DFT results

Q: What does PET-OMat-S+D3(BJ) (machine-learned potential) give for an yttrium dopant on a barium site in CaBaO₂ in Pnma (substituted fraction x = 1/8)?
A: The substitutional energy is -0.7 eV.

Q: What does HSE12s give for FeBaO₆I in P312 (remark: not the ground state)?
A: The maximum spin magnetic moment on a single atom is 4.289 Bohr magnetons.

Task: estimate the HSE result for a (11-20) slab of Cu₂Ni₂Ru in R-3m (slab thickness = 6.4 Å).
Answer: electronic density of states near the Fermi level (within about 0.2 eV) 0.337 states/eV per atom, near-EF spin polarization -32.59 % and maximum spin magnetic moment on a single atom 1.211 Bohr magnetons

Task: estimate the r²SCAN result for Co₂PtCuO₄ in P2/m.
Answer: electronic density of states near the Fermi level (within about 0.4 eV) 0.239 states/eV per atom and PtCoO₂–CuCoO₂ mixing energy (R-3m endmembers as reference) 27.18 meV per atom

Task: estimate the MGGAC result for the neutral aluminum vacancy (site 3 of 3) in Al₁₂Sr in I4/mmm (52-atom simulation cell).
Answer: electronic density of states near the Fermi level (within about 0.4 eV) 0.371 states/eV per atom

Task: estimate the GGA-PBEsol result for the (001) surface of SnGe in Pmma (12.3 Å film, hydrogen-capped).
Answer: E_vac − EF 4.5 eV

Task: estimate the WC result for a (11-20) slab of Ga₃B₂NP₄ in R3m (slab thickness = 3.4 Å) (remark: doubtful: it includes the strain energy of another functional's geometry).
Answer: surface energy per unit area 0.7 J m⁻²

Q: What does HSE give for the (11-20) surface of CaGeSeO6 in P312 (9.8 Å film)?
A: The CBM depth below vacuum is 4.2 eV.

Task: estimate the HSE06+D3(BJ) result for SnHfSSe₃ in Pm (remark: doubtful).
Answer: calculated Eg^dir 1.348 eV

Q: What does LDA give for the (111) surface of MoO2 in Fm-3m (8.5 Å film)?
A: The net magnetic moment μ is 0.6 μ_B/atom.

Q: What does r2SCAN+SOC give for Ba2SnTe3 in P-3m1 (remark: doubtful: it includes the strain energy of another functional's geometry)?
A: The enthalpy of formation is -1.4 eV/atom.

Task: estimate the HISS result for a (11-20) slab of BiIr₂O₆ in P-31m (slab thickness = 10.6 Å) (remark: not the ground state; doubtful: it includes the strain energy of another functional's geometry).
Answer: surface energy per unit area 0.9 J m⁻²

Task: estimate the r²SCAN result for the (11-20) surface of CdZn2Se3 in P3m1 (8.2 Å film).
Answer: surface energy per unit area 0.3 J m⁻²

Task: estimate the rev-vdW-DF2 result for TeAsCl in Cmc2₁.
Answer: conduction-band effective mass 0.19 m_e

Q: What does SOGGA give for V₂Nb₂Zr₃HfN₈ in P1?
A: The electronic density of states near the Fermi level (within about 0.4 eV) is 0.328 states/eV per atom and the Hf₂NbVN₄–Zr₂NbVN₄ mixing energy (Cm endmembers as reference) is 1.241 meV per atom.

Task: estimate the HSE06+D3 result for AuAgB₂O₄ in C2.
Answer: mean separation ⟨d⟩ between silver and its 2 closest neighbors 2.201 angstrom and mean separation ⟨d⟩ between gold and its 2 closest neighbors 2.052 angstrom

Q: What does r²SCAN give for BiInSn₄Ni₆ in Amm2 (remark: doubtful)?
A: The Ni₃Sn₂In–Ni₃Sn₂Bi mixing energy (Cmcm endmembers as reference) is -2.961 meV per atom.

Q: What does r2SCAN+SOC give for a scandium dopant on a tantalum site (14-fold site) in VTa₈ in I4/mmm (substituted fraction x = 1/24) (remark: doubtful: it includes the strain energy of another functional's geometry)?
A: The substitutional energy is 0.7 eV.

Task: estimate the r²SCAN result for a neutral phosphorus self-interstitial in wurtzite boron monophosphide in P6₃mc (in the boron-rich limit, using a cell of 36 atoms).
Answer: formation energy 9.1 eV

Q: What does HSE12 give for MnNi2Al3 in P4/mmm?
A: The net magnetic moment μ is 0.6 μ_B/atom.

Task: estimate the r2SCAN+rVV10 result for Mn substituting for Sn in α-SnO in P4/nmm (1 in 16).
Answer: substitutional energy -0.4 eV

Q: What does LDA give for Cr₂Nb in I4₁/amd?
A: The calculated Eg is 0.0 eV.

Task: estimate the MS-B86bl result for Ir₅Ti in Cmmm.
Answer: electronic density of states near the Fermi level (within about 0.4 eV) 0.805 states/eV per atom

Q: What does BLYP+D3(BJ) give for LaFI₂ in P6₃/mmc?
A: The lowest ω_opt(Γ) (< 0 if imaginary) is 29.51 1/cm.

In the lab, Al2O3 (phase not stated) shows an electron affinity of 1 eV.
Q: What does TASK give for a (010) slab of Al₂O₃ (aluminum(III) oxide) in C2/c (slab thickness = 5.7 Å)?
A: The CBM depth below vacuum is 1.4 eV.

Task: estimate the r²SCAN result for the (110) surface of SrCa2Au in P4mm (8.0 Å film).
Answer: surface energy per unit area 0.5 J m⁻²

Q: What does HSE give for a (110) slab of Al₄AuSc₅ in P4/mmm (slab thickness = 7.1 Å)?
A: The E_vac − EF is 4.0 eV.

Task: estimate the PET-OMat-S (machine-learned potential) result for a boron dopant on an aluminum site (9-fold site) in Al₃Ru in P4₂/mnm (substituted fraction x = 1/24).
Answer: substitutional energy 2.0 eV

Q: What does HSE give for a (100) slab of RhCs₄O₄ in I4/m (slab thickness = 17.2 Å) (remark: not the ground state)?
A: The surface energy per unit area is 0.3 J m⁻².

Q: What does AM05 give for a (110) slab of GaIn₂Sc₂N₅ in C2/m (slab thickness = 12.1 Å) (remark: doubtful: it includes the strain energy of another functional's geometry)?
A: The surface energy per unit area is 2.0 J m⁻².

Q: What does MACE-MPA-0 (machine-learned potential) give for Ir₈Fe in I4/mmm (remark: without LO-TO splitting)?
A: The ω_max(Γ) is 198 1/cm.

Task: estimate the r²SCAN result for a neutral hafnium-on-vanadium antisite defect in VHf₅C₂N₄ in P3m1 (48-atom simulation cell) (remark: doubtful: the cells may differ in a second way, such as a distortion that only some of them made, so their differences needn't come from the stated change).
Answer: electronic density of states near the Fermi level (within about 0.4 eV) 0.282 states/eV per atom